Simulation summary

With PBEsol ΔSCF on r2SCAN+rVV10 geometries, we obtain for a Ti atom (in C2H7O3Ti; bonded to 3 O, and to 2 O of the surface) of the adsorbed product of the step O-Ti(OMe)3* + H2O → O-Ti(OH)(OMe)2* + MeOH (earlier: Ti(OMe)4 monomer binds at O-H and loses OMe as MeOH) on hydroxylated (001) face of anatase-phase TiO2 bearing 4.7 terminal OH groups per square nanometer (surface coverage 0.78 nm⁻²) (remark: not checked against measurements; the real surface's full reconstruction is left out; the product may have lower forms; less sure for a transition metal in a compound) a core-level Ti 2p3/2 binding-energy shift (relative to Ti bonded to 4 O in gaseous Ti(OMe)4) of 0.37 eV.

With r2SCAN ΔSCF on r2SCAN+rVV10 geometries, we obtain for a surface Ti atom (bonded to 5 N, and to S of the adsorbate; level with the adsorbate-free surface's top heavy atom; one of 2 alike) beside the adsorbed product of the step H2S → SH* + H* (H2S dissociates at a bond to H) on bare TiN(100) (coverage 0.86 per nm²) (remark: its lab check passed, but had no case like this; the product may have lower forms) a Ti 2p3/2 binding energy shift relative to the substrate peak of 0.31 eV, an initial-state contribution to the Ti 2p3/2 core-level shift relative to the substrate peak of 0.43 eV and a Ti 2p3/2 core-level shift from the substrate line (final-state part only) of -0.12 eV.

Calculations on a surface Ti atom (bonded to H and 8 Si, and to Si of the adsorbate; level with the adsorbate-free surface's top heavy atom) beside intact adsorbed SiH2 on bare C54-TiSi2(001) (coverage 0.64 per nm²) with PBEsol ΔSCF on r2SCAN+rVV10 geometries (remark: its lab check passed, but had no case like this; the thin slab distorts; the surface is metastable, as it has a lower form) yield a Ti 2p3/2 binding energy shift relative to the substrate peak of 0.38 eV.